Calculated properties

reaction Mo(CH2CHCH2)Cp(CO)2* → Mo(CH2CHCH2)(CO)2* + (Cp)* on Mo(110) precovered with 2.9 CH2CHCH2 per nm², surface cell area 1.75 nm²
functional: rev-vdW-DF2
remark: this method missed its lab check on clean surfaces' barriers; the layer rearranges into a higher form than its reference, and a lower one may exist; an adsorbed state may be short-lived; the search may have missed a lower arrangement of the layer; a lower path may have been missed; only an estimate, as no saddle converged; DFT didn't follow the whole path
activation barrier from the adsorbed reactant: 2.93 eV

wurtzite aluminum nitride, nitrogen vacancies, defects of charge +1 at 1×10²⁰ cm⁻³, no scattering by free electrons or holes, mean over crystal directions
functional: r2SCAN + T-matrix and Boltzmann transport
remark: this method missed its lab check on dopants that give free carriers; the defect's scattering is probably a little low; a lower structure may have been missed; this charge state may not be the stable one
reduction of the lattice thermal conductivity at 300 K: 47 %
added thermal resistivity at 300 K: 2.5 m K/kW

alpha-alumina, C_Al, charge 0, spin 1/2, about C3 symmetry, nucleus: Al with 6 O at 1.76 to 2.19 Å, 2.95 Å from the atom with the most spin, mean of 3 alike
functional: DD-PBE0 on HSE06 geometries
remark: the sign means little, as η is near 1
quadrupole coupling eQVzz/h of ²⁷Al: -8.25 MHz

diamond cubic silicon, Naᵢ, charge state +1
functional: GGA-PBEsol
remark: its small supercell probably lowers the symmetry
on-site force constant of Na (softest direction): 8.3 eV/Å²
on-site force constant of Na (intermediate direction): 8.3 eV/Å²
on-site force constant of Na (stiffest direction): 8.4 eV/Å²

hafnium oxide [Pca2₁], diffusion of interstitial H, path: the lowest for long-range travel along one line, charge -1
functional: GGA-PBEsol
remark: not checked against measurements
migration barrier: 0.77 eV
migration volume (positive if pressure raises the barrier): -2.1 Å³
slope of the migration barrier with tensile biaxial strain in the (001) plane: 102 meV/%
slope of the migration barrier with tensile strain under uniaxial stress along [100]: -11 meV/%

gas-phase reaction Rh(thd)(CO)2 + NH3 → Rh(NH2)(CO)2 + Hthd, thd: 2,2,6,6-tetramethyl-3,5-heptanedionato
functional: ωB97M-V//PBE0-D3(BJ)
remark: not checked against measurements
reaction enthalpy at 298 K: 159.5 kJ/mol
Gibbs energy of reaction at 298 K and 1 bar: 142 kJ/mol
Gibbs energy of reaction at 500 K and 1 bar: 129 kJ/mol
Gibbs energy of reaction at 700 K and 1 bar: 116 kJ/mol

crystalline SiO₂ in the α-cristobalite form, (101) face, with 4.9 F atoms/nm², ligand transfer F* + NbCl5 → Cl* + NbFCl4, which hands Cl to a top Si atom (originally bonded to 3 O and 1 F), 1.63 nm² surface cell
functional: HSE06-D3(BJ)//r2SCAN+rVV10
remark: r2SCAN+rVV10 missed its lab check on barriers; a higher saddle may lie on the way
activation barrier (from the adsorbed state): 1.10 eV
transition-state energy (relative to the separated reactants): 0.58 eV
reverse barrier (from the adsorbed products): 0.82 eV
overall barrier (largest rise from any state to a later one, desorption included): 1.10 eV

TiSi [Pnma], F trapped at a vacancy of Si, F next to 3 Ti
functional: r²SCAN
remark: not checked against measurements
binding energy of interstitial F to the vacancy (positive if they attract, without zero-point energy): 3.58 eV
binding energy of interstitial F to the vacancy (positive if they attract, with zero-point energy): 3.60 eV

Cl segregant at the N-terminated Mo(110)/TiN(111) coincidence interface, one impurity atom per 0.98 nm², near-coincidence match of 14:13 surface cells, in-plane rotation 0.8°, misfit accommodated by straining TiN 0.2% and -2.7%
functional: r²SCAN
remark: this method missed its lab check; an idealized interface, with no sites tried inside the TiN; the fracture surfaces are metastable
Rice-Wang change in the work of separation per solute atom (negative if embrittling) (solute on the Mo fracture surface): -5.04 eV
change in the work of separation per area (solute on the Mo fracture surface): -0.82 J/m²

amorphous Ga-Zn-O with Ga:Zn = 1:2, O atom (bonded to 1 Ga and 2 Zn at 1.81 to 1.98 Å), pristine structure from quench run 1
functional: LAK on r2SCAN geometries
remark: such values missed their lab check; a learned potential made the glass; the sign means little, as η is near 1
quadrupole coupling C_Q of ¹⁷O: 3.88 MHz

Ca-doped polar orthorhombic Hf₀.₅Zr₀.₅O₂ (Pca2₁) with Ca on 3.12% of cation sites and charge-compensating vacancies on 1.56% of O sites, +3% biaxially strained (111) film, disorder represented by a single Zr₁₆Hf₁₅CaO₆₃ SQS, concerted polarization flip, polar and spacer layers exchanging roles
functional: GGA-PBEsol
remark: not checked against measurements
switching barrier: 56.3 meV per formula unit
energy of the reversed state relative to the start, with the dopants left in place: 7.6 meV per formula unit
spontaneous polarization (half the charge switched along c): 41.4 μC/cm²

reaction Ru(Me-amd)* + O* → Ru(CH3NC(CH3)NCH2)* + OH* on Ru(0001), Me-amd: N,N'-dimethylacetamidinate
functional: rev-vdW-DF2
remark: this method puts whole depositions too far uphill
reaction energy (each species adsorbed separately): 0.31 eV

rutile polymorph of TiO₂, (101) film at 25% of the full misfit strain on IrO₂, space group P21/c
functional: GGA-PBEsol
remark: not checked against measurements; its symmetry isn't settled
theoretical band gap: 1.9 eV

gaseous SnMe3(OSiH3)
functional: PBE0-D3(BJ)
Sn-C distance (centre to ligand): 2.138 Å
Sn-O distance (centre to ligand): 1.987 Å
intrinsic atomic orbital charge on the central Sn: 1.39 e
Bader charge on the central Sn: 1.82 e

cleavage of free CoBr(CO)₃⁺ into CoBr(CO)₂ and CO with the charge remaining on CoBr(CO)₂
functional: ωB97M-V//ωB97X-D3(BJ)
remark: not checked against measurements; far from the other functionals; a ground state's spin is unsure
dissociation energy at 0 K: 0.87 eV

zinc-blende silicon carbide, Nb_Si
functional: r²SCAN
unpaired electrons (charge +1): 0.0
unpaired electrons (charge 0): 1

RuAl [Pm-3m], randomly placed interstitial O atoms, 6.1 per 100 lattice sites
functional: GGA-PBEsol
density of states at the Fermi level: 0.64 states/(eV atom)

N_O in amorphous In-Ga-Zn-O (In:Ga:Zn = 1:2:1), O site with nearest neighbors before doping at 1.95 and 1.98 Å (Ga), 2.03 Å (Zn) and 2.16 Å (In), EC − EF = 0, energies referred to ½N₂ and ½O₂
functional: r²SCAN
remark: a learned potential made the glass; not checked against measurements, and a related check on crystals missed; one site in one model
formation energy (charge +1): 5.14 eV
formation energy (charge -1): 3.67 eV

adsorbed F monomer on clean θ-TaN(0001) (Ta-terminated)
functional: transition-state theory on RPBE with rev-vdW-DF2's prefactor
remark: the same calculation in r2SCAN+rVV10 missed its lab check on barriers
rate per path of hopping in the easiest direction (25 °C): 2.2e+06 s⁻¹
rate per path of hopping in the easiest direction (100 °C): 4.3e+07 s⁻¹
rate per path of hopping in the easiest direction (250 °C): 1.3e+09 s⁻¹
rate per path of hopping in the easiest direction (400 °C): 8.6e+09 s⁻¹

beta-silicon nitride, N_Si, most stable geometry for each charge state
functional: HSE
remark: not checked against measurements
change in formation energy at a hydrostatic volume change of -1.5% (charge -1, Fermi level at the valence band top): 34 meV
change in formation energy at a hydrostatic volume change of +1.5% (charge -1, Fermi level at the valence band top): -58 meV
change in formation energy at -2% biaxial strain in the (001) plane (charge -1, Fermi level at the valence band top): 6 meV
change in formation energy at +2% biaxial strain in the (001) plane (charge -1, Fermi level at the valence band top): -158 meV
change in formation energy at -1% strain under uniaxial stress along [100] in the most favourable orientation (charge -1, Fermi level at the valence band top): -52 meV
change in formation energy at +1% strain under uniaxial stress along [100] in the most favourable orientation (charge -1, Fermi level at the valence band top): -85 meV

polar dissociation of an isolated TiCl₂(NH₂)₂ molecule to TiCl₂(NH₂)⁺ and NH₂⁻ by electron impact
functional: B2GP-PLYP-D3(BJ)//ωB97X-D3(BJ)
remark: not checked against measurements
thermochemical threshold energy at 0 K: 10.81 eV

free-standing (011) slab of polar orthorhombic (Pca21) Hf₀.₅Zr₀.₅O₂ with 8 cation layers, polar c axis, layer-by-layer Hf/Zr ordering, 1 adsorbed HCl per face per 37 Å² surface unit cell
functional: LDA on r2SCAN+rVV10 geometries
remark: not checked against measurements; includes the effect of the field from its faces' net charge; it may have no barrier to the lower form; only metastable
excess energy per surface area (mean of both faces, relative to the crystal and free HCl at 0 K): 0.900 J/m²
energy relative to the bulk monoclinic (P21/c) phase and free HCl at 0 K: 306.6 meV per cation

the reactant complex of the gas-phase ligand exchange IrCp(CO)2 + AlCl3 → IrCl(CO)2 + AlCpCl2, singlet
functional: ωB97X-D3(BJ)
Al-C distance (bond that the reaction forms): 3.13 Å
Al-C Mayer bond order (bond that the reaction forms): 0.09

the reaction Al(C2H5)Br2* → Al(C2H5)Br* + Br* on Al-terminated Al3Ti(110)
functional: r2SCAN+rVV10//rev-vdW-DF2
remark: the same calculation in rev-vdW-DF2 missed its lab check; the top lies below the separated reactants or products
activation barrier from the adsorbed reactant: 0.12 eV
energy of the transition state relative to the gas-phase reactant: -1.90 eV

surface reaction Me-amd(ads) + CH₃CH₂OH(ads) → HMe-amd(ads) + CH₃CH₂O(ads) on Ir(111), HMe-amd: N,N'-dimethylacetamidine, Me-amd: N,N'-dimethylacetamidinate
functional: RPBE//rev-vdW-DF2
remark: not checked against measurements
reaction energy (each species adsorbed separately): 0.74 eV

gaseous Zr(NCO)(OMe)3, name: (isocyanato)trimethoxozirconium
functional: ωB97M-V//ωB97X-D3(BJ)
Zr 4d share of the extra electron's orbital in the relaxed anion: 62 %
Zr 5s share of the extra electron's orbital in the relaxed anion: 28 %
O 2p share of the extra electron's orbital in the relaxed anion: 5 %
root-mean-square radius of the extra electron's orbital in the relaxed anion: 1.9 Å

amorphous mixed oxide of indium, gallium and zinc in the atomic proportions 10:1:1, In atom (neighbours O at 2.11, 2.16, 2.17, 2.17 and 2.23 Å; H at 2.00 Å; nearest metal In at 3.19 Å; 2.0 Å from the defect) at an O vacancy holding two H (charge 0; as two H on metals; the missing O was bonded to 4 In; nearest metals In at 2.1 Å, In at 2.2 Å, In at 2.3 Å, In at 2.3 Å and In at 3.4 Å)
functional: HSE06 ΔSCF on r2SCAN geometries
remark: not checked against measurements; a learned potential made the glass
core-level In 3d binding-energy shift (relative to its element's mean in the defect-free film): 0.03 eV

IGZO [P2/m], N_O-Li_Zn associate, Ga and Zn ordered in rows, charge -1, spin 1/2, on the O site with 2 Ga and 2 Zn at a mean 2.03 Å, about Cs symmetry, nucleus: Ga with 4 O at 1.88 to 2.09 Å and 1 N at 1.90 Å, 1.9 Å from the atom with the most spin, mean of 2 alike
functional: PBEsol on HSE06 geometries
quadrupole coupling eQVzz/h of ⁶⁹Ga: -21.1 MHz
net spin on the atom (in its Voronoi cell): -0.006 electrons

greenockite (cadmium sulfide), Ge_Cd
functional: DD-RSH-CAM
remark: a further charge may be stable
highest stable charge: 2 e
lowest stable charge: 0.00 e

the aqueous cleavage of the Si-O bond of Si(OH)3-OSiH3 (a cluster model of SiO2) by water (helped by F⁻), 3 further explicit waters, etchant at 1 mol/L, associative path
functional: r2SCAN-D4/SMD//B3LYP-D4
remark: this method missed its lab check; the change with temperature is unreliable
log10 of the Eyring rate per bond in s⁻¹ (80 °C, 1 mol/L of etchant): 1.6

the gas-phase ion-pair formation e⁻ + TeBr(NH2) → TeBr⁺ + NH2⁻ + e⁻
functional: PBE0-D3(BJ)//ωB97X-D3(BJ)
remark: not checked against measurements
thermochemical threshold energy at 0 K: 10.37 eV

amorphous In-Ga-Zn oxide (In:Ga:Zn = 3:1:2), Ga atom (bonded to 5 O; 2.43 Å from the defect) at an O vacancy holding one H (charge +1; as H on metal; the missing O was bonded to 2 In and 1 Ga; nearest metals In at 2.0 Å, In at 2.4 Å, Ga at 2.4 Å, Ga at 3.2 Å and Zn at 3.5 Å)
functional: r²SCAN
remark: not checked against measurements; a learned potential made the glass; without the cell's charged background, about 0.2 eV higher per unit of positive charge; with the core hole its sign may differ
initial-state Ga 1s binding-energy shift (relative to its element's mean in the defect-free film): 0.17 eV
initial-state Ga 1s binding-energy shift (relative to the same atom without the defect): 0.31 eV